Computed values

Cs5 O6 Pu1 [C2/m, No. 12] was studied in r²SCAN shifted to the HSE06 gap, where its n$_{∞}$ equals 1.92, its optical permittivity ε$_{opt}$ equals 3.67, its optical constant n at 589 nm equals 1.98, its birefringence Δn at long wavelengths equals 0.027, its birefringence value (Δn) at λ = 589 nm equals 0.031 and its Abbe number (ν$_{d}$) equals 16.

Within r²SCAN+rVV10 shifted to the HSE06 gap, F1 I1 O1 Ra2 [C2/m, No. 12] is found to have a n$_{∞}$ of 1.84, an optical permittivity ε$_{opt}$ of 3.39, an optical constant n at 589 nm of 1.88, a birefringence Δn at long wavelengths of 0.032, a birefringence value (Δn) at λ = 589 nm of 0.038 and an Abbe number (ν$_{d}$) of 30.

Within r²SCAN shifted to the HSE06 gap, Bi14 O36 Se5 [C2, No. 5] is found to have a n$_{∞}$ of 2.17, an optical permittivity ε$_{opt}$ of 4.72, an optical constant n at 589 nm of 2.24, a birefringence Δn at long wavelengths of 0.054, a birefringence value (Δn) at λ = 589 nm of 0.063 and an Abbe number (ν$_{d}$) of 24.

Within r²SCAN+rVV10 shifted to the HSE06 gap, C$_{6}$H$_{10}$Cl$_{2}$Cu$_{2}$N$_{2}$O$_{2}$ [C2/c, No. 15] is found to have a n$_{∞}$ of 1.71, an optical permittivity ε$_{opt}$ of 2.92, an optical constant n at 589 nm of 1.74, a birefringence Δn at long wavelengths of 0.152, a birefringence value (Δn) at λ = 589 nm of 0.172 and an Abbe number (ν$_{d}$) of 27.